Calculated properties

With r2SCAN, we obtain for Si<sub>2</sub>O(BO<sub>3</sub>)<sub>2</sub> (space group Cm, no. 8) a formation energy per atom of -2.77 eV atom⁻¹.